First-principles data

Calculations on tetragonal Cr₂CoPd [P4/mmm] with PET-OMat-S (machine-learned potential) yield a VRH shear modulus G of 111.5 GPa, a polycrystalline Young's modulus (Hill) of 278.6 GPa, a second-order elastic constant C11 of 389.7 GPa, a second-order elastic constant C12 of 25.20 GPa, a second-order elastic constant C13 of 131.1 GPa and a second-order elastic constant C33 of 316.5 GPa.
With MACE-MPA-0 (machine-learned potential), we obtain for MgAl2HfO6 [P4/mmm] a VRH shear modulus G of 118.6 GPa, a polycrystalline Young's modulus (Hill) of 296.9 GPa, a second-order elastic constant C11 of 348.2 GPa, a second-order elastic constant C12 of 118.8 GPa, a second-order elastic constant C13 of 120.2 GPa and a second-order elastic constant C33 of 376.9 GPa.
Measurements on CaTiO3 (perovskite, Pnma) find a shear modulus of 104 GPa. Calculations on cubic calcium titanate with rigid-ion Morse (force field) yield a VRH shear modulus G of 105.1 GPa, a polycrystalline Young's modulus (Hill) of 263.4 GPa, a second-order elastic constant C11 of 290.4 GPa, a second-order elastic constant C12 of 121.8 GPa and a second-order elastic constant C44 of 121.7 GPa.
With PET-OMat-S (machine-learned potential), we obtain for monoclinic YScIn₂N₄ [C2] a VRH shear modulus G of 93.64 GPa, a polycrystalline Young's modulus (Hill) of 234.8 GPa, a frequency of the highest optical mode at Γ in the computed cell of 564.5 1/cm, an energy measured from that of the Pmm2 ordering with an unlike-pair fraction of 46% of 8.972 meV per atom, a Poisson's ratio (Hill) of 0.254 and a longitudinal sound velocity vl (polycrystalline) of 6.541 km/s.
Calculations on cubic palladium monosilicide [P2₁3] with MACE-MPA-0 (machine-learned potential) yield a VRH shear modulus G of 23.29 GPa, a polycrystalline Young's modulus (Hill) of 65.48 GPa, a second-order elastic constant C11 of 139.4 GPa, a second-order elastic constant C12 of 104.0 GPa and a second-order elastic constant C44 of 27.98 GPa.
With SevenNet-l3i5 (machine-learned potential), we obtain for SrCaMg4Bi4 [P2/m] a VRH shear modulus G of 12.38 GPa and a polycrystalline Young's modulus (Hill) of 33.14 GPa.
With PET-OMat-S (machine-learned potential), we obtain for rhombohedral Cr₂AlGaO₆ [R3] (remark: not the ground state) a VRH shear modulus G of 109.6 GPa, a polycrystalline Young's modulus (Hill) of 279.2 GPa, a second-order elastic constant C11 of 368.3 GPa, a second-order elastic constant C12 of 142.0 GPa, a second-order elastic constant C13 of 127.1 GPa and a second-order elastic constant C33 of 324.9 GPa.
With Tersoff (force field), we obtain for orthorhombic SiGe [Imm2] a VRH shear modulus G of 56.19 GPa and a polycrystalline Young's modulus (Hill) of 138.5 GPa.
Calculations on monoclinic YZr₂Ni₃Al₃ [Cm] with PET-OMat-S (machine-learned potential) yield a VRH shear modulus G of 50.85 GPa, a polycrystalline Young's modulus (Hill) of 132.9 GPa, a frequency of the highest optical mode at Γ in the computed cell of 335.7 1/cm and an E − E(Amm2 ordering) of -5.705 meV per atom.
Calculations on trigonal Al₄TeSe₂S [P3m1] with PET-MAD-S 1.6+D3(BJ) (machine-learned potential) yield a VRH shear modulus G of 17.54 GPa, a polycrystalline Young's modulus (Hill) of 44.45 GPa, a second-order elastic constant C11 of 91.72 GPa, a second-order elastic constant C12 of 25.44 GPa, a second-order elastic constant C13 of 11.55 GPa and a second-order elastic constant C33 of 37.70 GPa.
Calculations on rock-salt MgSe [Fm-3m] with DFT-r2SCAN yield a VRH shear modulus G of 45.07 GPa, a polycrystalline Young's modulus (Hill) of 110.5 GPa, a second-order elastic constant C11 of 125.5 GPa, a second-order elastic constant C12 of 37.94 GPa and a second-order elastic constant C44 of 45.96 GPa.
With PET-OMat-S (machine-learned potential), we obtain for CrNbVN3 [P-62c] a VRH shear modulus G of 127.2 GPa, a polycrystalline Young's modulus (Hill) of 331.7 GPa, a frequency of the highest optical mode at Γ in the computed cell of 720.0 1/cm, an E − E(P6̄ ordering) of 1.350 meV per atom, a Poisson's ratio (Hill) of 0.304 and a longitudinal sound velocity vl (polycrystalline) of 8.342 km/s.
With PET-OMAD-S (machine-learned potential), we obtain for hexagonal HfSiC₂ [P6₃mc] a VRH shear modulus G of 56.21 GPa, a polycrystalline Young's modulus (Hill) of 151.4 GPa, a second-order elastic constant C11 of 270.9 GPa, a second-order elastic constant C12 of 107.4 GPa, a second-order elastic constant C13 of 103.0 GPa and a second-order elastic constant C33 of 320.1 GPa.
Calculations on Ti2N2O [Cmc21] with DFT-PBEsol yield a VRH shear modulus G of 27.99 GPa, a polycrystalline Young's modulus (Hill) of 77.06 GPa, a Poisson's ratio (Hill) of 0.376, a longitudinal sound velocity vl (polycrystalline) of 7.037 km/s and a S-wave velocity of the polycrystalline material of 3.132 km/s.
Calculations on tetragonal NbMo [I4₁/amd] with MACE-MPA-0 (machine-learned potential) yield a VRH shear modulus G of 74.73 GPa, a polycrystalline Young's modulus (Hill) of 203.8 GPa, a frequency of the highest optical mode at Γ in the computed cell of 253.7 1/cm, an E − E(Cmmm ordering) of 10.09 meV per atom, a Poisson's ratio (Hill) of 0.363 and a longitudinal sound velocity vl (polycrystalline) of 6.103 km/s.
Calculations on cubic SrMgGe [F4̄3m] (same cell size and shape as CaMgGe) with SevenNet-l3i5 (machine-learned potential) yield a VRH shear modulus G of 23.98 GPa, a polycrystalline Young's modulus (Hill) of 64.51 GPa, a second-order elastic constant C11 of 107.3 GPa, a second-order elastic constant C12 of 50.51 GPa, a second-order elastic constant C44 of 21.41 GPa and a Poisson's ratio (Hill) of 0.345.
Calculations on orthorhombic LuGaPb [Imma] with MACE-MPA-0 (machine-learned potential) yield a VRH shear modulus G of 16.49 GPa and a polycrystalline Young's modulus (Hill) of 43.23 GPa.
With MACE-MPA-0 (machine-learned potential), we obtain for orthorhombic HfZrTi₂N₄ [Pmm2] a VRH shear modulus G of 152.6 GPa and a polycrystalline Young's modulus (Hill) of 380.8 GPa.
Calculations on orthorhombic K₂TiAs₂ [Ibam] with PET-OMAD-S (machine-learned potential) yield a VRH shear modulus G of 9.45 GPa, a polycrystalline Young's modulus (Hill) of 24.93 GPa, a Poisson's ratio (Hill) of 0.319, a longitudinal sound velocity vl (polycrystalline) of 3.452 km/s, a S-wave velocity of the polycrystalline material of 1.779 km/s and an elastic-constant Debye temperature TD of 189.4 K.
With PET-OMat-S (machine-learned potential), we obtain for monoclinic HgMnS₂ [Cm] (remark: doubtful) a VRH shear modulus G of 15.63 GPa, a polycrystalline Young's modulus (Hill) of 42.70 GPa, a frequency of the highest optical mode at Γ in the computed cell of 287.2 1/cm, a Poisson's ratio (Hill) of 0.366, a longitudinal sound velocity vl (polycrystalline) of 3.696 km/s and a S-wave velocity of the polycrystalline material of 1.697 km/s.
Calculations on monoclinic Ga₄AlPAs₄ [Cm] with PET-OMat-S+D3(BJ) (machine-learned potential) yield a VRH shear modulus G of 40.60 GPa and a polycrystalline Young's modulus (Hill) of 102.0 GPa.
With PET-OMat-S (machine-learned potential), we obtain for tetragonal MgHgS₂ [P4̄m2] a VRH shear modulus G of 17.53 GPa, a polycrystalline Young's modulus (Hill) of 47.31 GPa, a second-order elastic constant C11 of 82.51 GPa, a second-order elastic constant C12 of 31.09 GPa, a second-order elastic constant C13 of 45.54 GPa and a second-order elastic constant C33 of 61.71 GPa.
With PET-OMAD-S (machine-learned potential), we obtain for monoclinic PtAg₂Cu₃ [Cm] a VRH shear modulus G of 48.95 GPa and a polycrystalline Young's modulus (Hill) of 132.8 GPa.
With MACE-MPA-0 (machine-learned potential), we obtain for rhombohedral Ga₅ScN₆ [R3] a VRH shear modulus G of 84.25 GPa, a polycrystalline Young's modulus (Hill) of 212.8 GPa, a second-order elastic constant C11 of 275.7 GPa, a second-order elastic constant C12 of 105.5 GPa, a second-order elastic constant C13 of 74.06 GPa and a second-order elastic constant C33 of 286.7 GPa.